Calculated properties

[GGA-PBE] Ca2CoPd2Sb4 (I4/mmm, tetragonal): volume = 23 Å³/atom
[GGA-PBE] BaFe2Al9 (P6/mmm), -0.5% biaxial strain in the (0001) plane: volume = 18 Å³/atom
[GGA-PBEsol] TaSiC2 (P63mc, hexagonal): lattice constant a = 3.187 Å, lattice constant c = 11.07 Å, density = 7.948 g/cm³, mean distance to the nearest neighbour = 1.956 Å
[GGA-PBEsol] β-Si3N4, input structure in space group P63/m: energy relative to the I-43d structure = -83.97 meV/atom
[MS2] PtCu4 (R-3m, rhombohedral) (remark: doubtful: it includes the strain energy of another functional's geometry): energy of formation = 0.0 eV/atom
[HSE06@PBE] MoSeTe, 2D form, biaxially strained in plane by +1.2% (remark: doubtful): ionization energy = 5.7 eV
[SevenNet-0 (machine-learned potential)] HfZrNb2O8 (P-4m2), -1.5% biaxial strain in the (001) plane: volume = 11 Å³/atom
[PBEsol+D3] In2Te3, sheet: mean electron mass = 0.16 m_e
[MACE-MPA-0 (machine-learned potential)] Sb4Si3O12 (I-43d, cubic): shear modulus (Hill average) = 38.94 GPa, Young's modulus (Hill average) = 84.10 GPa, elastic constant C11 = 79.83 GPa, elastic constant C12 = 10.14 GPa, elastic constant C44 = 41.94 GPa, Poisson's ratio (Hill average) = 0.080
[GGA-PBEsol] MgHgO2 (P3m1): lattice constant a = 3.370 Å, lattice constant c = 5.843 Å, density = 7.421 g/cm³, mean distance to the nearest neighbour = 2.027 Å
[GGA-PBEsol] In2AlGaP2As2 (Fmm2, orthorhombic): energy of formation = -0.3 eV/atom
[PET-OMat-S (machine-learned potential)] YZn2Si2 (P-3m1, trigonal) (remark: without LO-TO splitting): top optical phonon = 304 cm-1